crystal	symmetry	theory	result	experimental value
chlorine trifluoride	P-1	r²SCAN+rVV10	density 2.71 g/cm³; formation energy ΔE_cp relative to the most competing phases 10 meV/atom; energy of cohesion 1.72 eV/atom	ClF3 (solid, Pnma): density = 2.53 g/cm³ (153 K)
Ba3Er4O9	P3	r²SCAN	density 7.50 g/cm³; formation energy ΔE_cp relative to the most competing phases 101 meV/atom	-
Li7Ni2Rh5B4	C2/m	r²SCAN	density 5.65 g/cm³; formation energy ΔE_cp relative to the most competing phases 50 meV/atom; energy of cohesion 4.36 eV/atom; total DOS at the Fermi energy 0.23 per eV per atom	-
HoAgSe2	P-421m	r²SCAN	density 7.40 g/cm³; formation energy ΔE_cp relative to the most competing phases -9 meV/atom	HoAgSe2 (tetragonal, AgYbS2 type, I41md): density = 7.42 g/cm³ (X-ray)
Si2BON3	P61	r²SCAN	density 2.99 g/cm³; formation energy ΔE_cp relative to the most competing phases 136 meV/atom; energy of cohesion 6.24 eV/atom	-
Zr3Te	I-4	r²SCAN	density 7.25 g/cm³; formation energy ΔE_cp relative to the most competing phases -20 meV/atom; energy of cohesion 5.41 eV/atom; total DOS at the Fermi energy 0.70 per eV per atom	-
CsNaZrO3	Cmcm	r²SCAN+rVV10	density 4.73 g/cm³; formation energy ΔE_cp relative to the most competing phases 34 meV/atom; energy of cohesion 5.49 eV/atom	-
ScTiTe2	P-3m1	GGA-PBEsol	density 6.47 g/cm³; total DOS at the Fermi energy 0.97 per eV per atom	-